{"compound": "Si(001)-(2×1) surface terminated with hydrogen except at the reaction site", "system": "band of the Si-H stretch of SiH2 bonded to two Si (the higher in wavenumber of 2 such; one mode per cell) at the reacting site before the step Cl* + H* → HCl(g) (with one atom from each of two neighbouring top atoms that aren't dimerised (SiH-Cl and SiH-H); each site atom also has an outer H), slab model with a cell area of 2.4 nm²", "method": "r²SCAN+rVV10", "harmonic frequency [1/cm]": 2234, "anharmonic frequency (Morse estimate) [1/cm]": 2159, "harmonic vibrational frequency upon H-to-D isotopic substitution [1/cm]": 1608}
{"compound": "amorphous SiO2 with 4.1 OH per nm²", "system": "band of the rock of CH3 bonded to Si (mixed with the antisymmetric Si-C stretch of CH3 bonded to Si; the 2nd highest in wavenumber of 3 such; 2 modes per cell) at the reacting site after the step O-H* + SiMe3Cl → O-SiMe3* + HCl, 1.5 nm² cell", "method": "r²SCAN+rVV10", "remark": "such values missed their lab check in r2SCAN+rVV10; one small patch, and a learned potential made the glass; the product may have lower forms", "intensity-weighted centroid of the harmonic frequencies [1/cm]": 763, "harmonic vibrational frequency upon H-to-D isotopic substitution [1/cm]": 619}